Calculated properties

Q: What does rev-vdW-DF2 give for MoO2(acac)2 adsorbed on Mo(110) precovered with 3.4 C2H5 per nm² (1.75 nm² cell, acac: acetylacetonate) (remark: this method missed its lab check on clean surfaces)?
A: The surface binding energy of the adsorbate, Eb (negative if bound) is -5.04 eV.